Calculated properties

RPBE//r2SCAN+rVV10 predicts that acetic acid adsorbed on bare (0001) face of cobalt (slab cell with a surface area of 0.84 nm²) (remark: not checked against measurements) has a molecular E_ads, negative for exothermic adsorption of -0.08 eV.
PBE0-D3(BJ)//ωB97X-D3(BJ) predicts that the gas-phase dissociative ionization e⁻ + GaH2Me → GaH2 + CH3⁺ + 2 e⁻ (remark: not checked against measurements) has a thermodynamic threshold (T = 0 K) of 13.12 eV.